DFT results

compound  space group  functional  remark  formation energy [eV/atom]
Mg2PbSiPAs3  P1  LAK  -  -0.3
ScLuTe3  Cmc21  optB88-vdW  doubtful: it includes the strain energy of another functional's geometry  -1.3